Computed values

With r2SCAN on HSE06 geometries, we obtain for a complex of Al substituting for Hf and a vacancy on the O sublattice (AlHf–VO) in monoclinic hafnia (charge +2, spin 1/2, on the O site with 3 Hf at a mean 2.08 Å, about C1 symmetry, nucleus: Hf with 7 O at 2.03 to 2.26 Å, 4.32 Å from the atom with the most spin) a net spin on the atom (in its Voronoi cell) of 0.004 electrons.
Calculations on the reaction Ru(CH2CHCHCH)(PhEt)* → Ru(PhEt)* + CH2CHCHCH* on Ru(10-15) (PhEt: ethylbenzene) with harmonic transition-state theory on optB88-vdW//rev-vdW-DF2 (remark: the same calculation in rev-vdW-DF2 missed its lab check on barriers) yield a log10 of the forward rate constant in s⁻¹ (200 °C) of 8.8, a log10 of the forward rate constant in s⁻¹ (300 °C) of 9.6, a log10 of the forward rate constant in s⁻¹ (400 °C) of 10.1 and a log10 of the backward rate constant in s⁻¹ (300 °C, per site at unit coverages) of 8.8.
With DFT-r2SCAN, we obtain for layered hexagonal Al0.75Sc0.25N doped with 16.7 cat% Y, held flat (Al28Sc12Y8N48 SQS supercell, one configuration, coherent with wurtzite (0001) at -1% biaxial strain) (remark: not checked against measurements) a lattice constant a of 3.321 Å and a lattice constant c of 4.754 Å.
Calculations on interstitial hydrogen near the interfaces of SiO2 with the two polar faces of GaN (2.4 Å into the amorphous SiO2 from interface 2, the N face, (000-1), of GaN against SiO2, bonded to 1 O at charge +1, bonded to 1 Ga at charge -1, Fermi level at the VBM of GaN, against H2 molecules) with HISS (remark: one site in one model; not checked against measurements) yield a formation energy (charge +1) of -3.05 eV.